First-principles data

| crystal | case | theory | remark | result |
|---|---|---|---|---|
| α-cristobalite SiO2(101) slab with 4.9 single Si–OH groups per square nanometer of surface | reaction Y-O-H* + Zr(NMe2)4 → Y-O-Zr(NMe2)3* + HNMe2 (next cycle's ligand exchange; following O-H* + YCp3 → O-Y(C5H5)2* + CpH and then O-Y(C5H5)2* + H2O → O-Y(C5H5)(OH)* + CpH and then O-Y(C5H5)(OH)* + H2O → O-Y(OH)2* + CpH; the grafted Y is bonded to three O and one OH of the surface), 1.63 nm² supercell | transition-state theory on r2SCAN+rVV10 | this method missed its lab check on barriers; a barrierless path may exist; a lower path may exist; a surface group had already gained or lost an atom, unlike in the equation; the starting fragment isn't quite the equation's | log10 k for the surface reaction of the adsorbed reactant (k in s⁻¹, 100 °C) 7.7; log10 k for the surface reaction of the adsorbed reactant (k in s⁻¹, 200 °C) 8.8; log10 k for the surface reaction of the adsorbed reactant (k in s⁻¹, 300 °C) 9.6; log10 k for the surface reaction of the adsorbed reactant (k in s⁻¹, 400 °C) 10.1 |
| W(NtBu)2(NMe2)2 adsorbed on bare Ta(110) | intact molecule, surface coverage 0.81 nm^-2 | r2SCAN+rVV10 | at best metastable, as a reacted form is lower in r2SCAN+rVV10 | adsorption-induced deformation energy of the surface 1.28 eV; adsorbate strain energy (distortion/interaction analysis) 7.27 eV; interaction energy of the deformed adsorbate and surface -13.68 eV; E_ads,nl (nonlocal dispersion part of the adsorption energy) -1.70 eV |